When Cs<sub>2</sub>NaGdAt<sub>6</sub> (Fm-3m) is calculated with r²SCAN+rVV10, the mean Bader charge (Cs) is 0.86 e, the mean Bader charge (Na) is 0.85 e, the mean Bader charge (Gd) is 1.79 e and the mean Bader charge (At) is -0.72 e.